{"formula": "H-covered Si(001)-2×1, strained by −1.5% in its plane", "case": "neutral Pb atom on Si's site, 2.29 nm² cell", "xc": "r2SCAN+rVV10", "remark": "this method missed its lab check", "E_seg(9→6), negative = favourable [eV]": -0.02}
{"formula": "monoclinic HfO2", "case": "pair made of a Sn-on-Hf substitution and a Lu-on-Hf substitution (Sn_Hf–Lu_Hf), charge +1, spin 1, about C1 symmetry, nucleus: Sn with 6 O at 2.00 to 2.14 Å, part of the defect, 4.49 Å from the atom with the most spin", "xc": "PBEsol on HSE06 geometries", "N↑ − N↓ in the atom's Voronoi cell [electrons]": -0.004}
{"formula": "additional H atom adsorbed on the Al-terminated (110) surface of Al3Ti carrying 17.1 preadsorbed H per nm²", "case": "A = 1.4 nm²", "xc": "rev-vdW-DF2", "remark": "the search may have missed a lower arrangement of the layer", "net atoms-in-molecules (AIM) charge of the adsorbate [e]": -0.82, "change in work function due to adsorption [eV]": 0.02, "top harmonic vibrational frequency of the adsorbed species [cm-1]": 1199}
{"formula": "clean GaN(10-10)", "case": "surface Ga atom (bonded to 3 N, and to F of the adsorbate; 0.1 Å below the adsorbate-free surface's top heavy atom; Ga-N 1.89 to 1.99 Å, Ga-adsorbate F 1.92 Å) beside intact adsorbed WF6, coverage 1.01 × 10¹⁴ cm⁻²", "xc": "r2SCAN ΔSCF on r2SCAN+rVV10 geometries", "remark": "its lab check passed, but had no case like this; partly dissociated, with a bond stretched by over 18%; its calibration, in a metal, may not carry over", "Ga 2p3/2 binding energy (referenced to the vacuum level of the adsorbate-free surface, calibrated to one measured line) [eV]": 1122.77}
{"formula": "amorphous InGaO_x (In/Ga = 1/2)", "case": "In atom (bonded to 6 O at 2.12 to 2.31 Å), pristine structure from quench run 3", "xc": "LAK on r2SCAN geometries", "remark": "such values missed their lab check, which had only other elements; a learned potential made the glass", "¹¹⁵In NMR quadrupolar coupling parameter C_Q [MHz]": 234}
{"formula": "C substituting for Si at the coincidence interface of C54 TiSi2(001) with N-terminated wurtzite AlN(000-1)", "case": "one solute atom per 0.79 nm², matched at 4:9 surface cells, rotated by 0.1°, AlN strained by 2.5% and 1.9%, with a the shortest axis and c the longest", "xc": "GGA-PBEsol", "remark": "the same calculation in r2SCAN missed its lab check; an idealized interface, with no sites tried inside the AlN; a lower, rearranged form isn't counted; the conductor would break within itself first; the fracture surfaces are metastable", "change in ideal work of separation per segregant atom, Rice-Wang thermodynamic model, segregant on the TiSi2 fracture surface (negative if embrittling) [eV]": -0.81}
{"formula": "rutile TiO2 with 1 Be for Ti and 2 Sb for Ti in 16 formula units", "case": "lowest arrangement found, stress-free, space group P1, the ideal rutile cell's axes a ≤ b, single domain at 0 K and fixed strain", "xc": "r2SCAN+rVV10 with PBEsol's Born charges and ε∞", "remark": "this method missed its lab check; the rutile cell is partly reconstructed; the rutile cell can't hold a distortion that may lower it; the cell is polar, so this may be a frozen ferroelectric's response; undoped rutile TiO2 comes out much too soft", "mean static dielectric constant ε0": 108, "static dielectric tensor component εaa": 89.3, "total (electronic + ionic) dielectric constant along b": 89.9, "c-axis static κ": 144}
{"formula": "H_i in a-InGaZnO4", "case": "average of 10 sites surrounded by 2 In, Fermi energy at the CBM, chemical potential from ½H2", "xc": "HSE06 hybrid DFT", "remark": "a learned potential made the glass; not checked against measurements", "formation energy in charge state -1 (hydride configurations only for charge -1) [eV]": 1.05}
{"formula": "α-quartz SiO2(0001) with 9.7 geminal silanols per nm²", "case": "band of the O-H stretch of hydrogen-bonded OH bonded to Si (the higher in wavenumber of 2 such; one mode per cell) at the reacting site after the step O-H* + SiMe3(NMe2) → O-SiMe3* + HNMe2, 1.4 nm² cell", "xc": "rev-vdW-DF2", "remark": "such values missed their lab check in r2SCAN+rVV10; the product may have lower forms", "harmonic vibrational frequency [cm-1]": 3353}
{"formula": "the reaction Co(acac)2* → Co(acac)* + acac* on Si-terminated CoSi2(111) precovered with 2.7 acac per nm²", "case": "1.49 nm² cell, acac: acetylacetonate", "xc": "RPBE//rev-vdW-DF2", "remark": "the barrier may be far too high, as the path may not begin at the reactant's lowest pose; the layer rearranges into a higher form than its reference, and a lower one may exist; the search may have missed a lower arrangement of the layer", "Ea,app (from the gas-phase reactant) [eV]": 4.24}
{"formula": "NH3 on Al-terminated ZrAl3(110) with the ZrAl₃-type (D0₂₃) structure", "xc": "optB88-vdW//rev-vdW-DF2", "remark": "the same calculation in rev-vdW-DF2 missed its lab check", "binding energy to the surface (negative if bound) [eV]": -0.92}
{"formula": "a-InGaZnO (In:Ga:Zn = 2:1:2)", "case": "O atom (bonded to 3 In and 1 Zn; 2.87 Å from the defect) at an O vacancy (charge 0; the missing O was bonded to 2 Ga and 1 Zn; nearest metals Ga at 1.3 Å, Zn at 1.9 Å, Ga at 2.7 Å, Zn at 2.8 Å and In at 3.4 Å)", "xc": "LAK on r2SCAN geometries", "remark": "such values missed their lab check; a learned potential made the glass; includes a lasting rearrangement of the glass; the sign means little, as η is near 1", "¹⁷O quadrupole coupling C_Q (eQV_zz/h) [MHz]": 1.81}